| Formula | System | Theory | Remark | Result |
|---|---|---|---|---|
| H-capped 4H-SiC(0001) | neutral N atom on Si's site, 0.98 nm² cell | RPBE//r²SCAN+rVV10 | r2SCAN+rVV10 missed its lab check; includes a rearrangement of the surface; the dopant has lost some of that site's bonds | segregation energy from the fifth atomic layer to the top atomic layer (negative if favourable) -1.97 eV; segregation energy from the fifth atomic layer to the third atomic layer (negative if favourable) -0.28 eV |
| H-passivated 4H-SiC(0001) | neutral Ge atom on Si's site, 0.98 nm² cell | rev-vdW-DF2//r²SCAN+rVV10 | r2SCAN+rVV10 missed its lab check | segregation energy from the fifth atomic layer to the top atomic layer (negative if favourable) -0.21 eV; segregation energy from the fifth atomic layer to the third atomic layer (negative if favourable) 0.01 eV |
| H-covered 4H-SiC(11-20) | neutral B atom on Si's site, 1.07 nm² cell | HSE06-D3(BJ)//r²SCAN+rVV10 | r2SCAN+rVV10 missed its lab check; its electronic state is in doubt; may include the trapping of the dopant's carrier | segregation energy from the fifth atomic layer to the top atomic layer (negative if favourable) -1.02 eV; segregation energy from the fifth atomic layer to the third atomic layer (negative if favourable) -0.02 eV; segregation energy from the fifth atomic layer to the fourth atomic layer (negative if favourable) -0.01 eV; segregation energy from the fifth atomic layer to the top atomic layer, with that site's H gone to the gas as ½ H2 (negative if favourable) -2.54 eV |
| clean (11-20)-oriented AlN surface | neutral Y atom on Al's site, 1.07 nm² cell | rev-vdW-DF2//r²SCAN+rVV10 | r2SCAN+rVV10 missed its lab check | segregation energy from the fifth atomic layer to the top atomic layer (negative if favourable) -2.44 eV; segregation energy from the fifth atomic layer to the second atomic layer (negative if favourable) -0.37 eV; segregation energy from the fifth atomic layer to the third atomic layer (negative if favourable) -0.21 eV; segregation energy from the fifth atomic layer to the fourth atomic layer (negative if favourable) 0.03 eV |